DFT results

| Compound | Case | Functional | Remark | Distance from the Sr atom to its nearest neighbour, N (charge +4) [Å] | Displacement of the Sr atom from the lattice site (charge +4) [Å] | Distance from the Sr atom to its nearest neighbour, N (charge +3) [Å] | Displacement of the Sr atom from the lattice site (charge +3) [Å] | Distance from the Sr atom to its nearest neighbour, N (charge +1) [Å] | Displacement of the Sr atom from the lattice site (charge +1) [Å] |
|---|---|---|---|---|---|---|---|---|---|
| α-Si3N4 | Sr-on-Si substitution, substitutional on Wyckoff letter c (multiplicity 6), nitrogen coordination number 4, mean neighbour distance 1.74 Å | DD-RSH-CAM | this charge state isn't settled | 2.44 | 2.03 | 2.46 | 2.07 | 2.44 | 2.27 |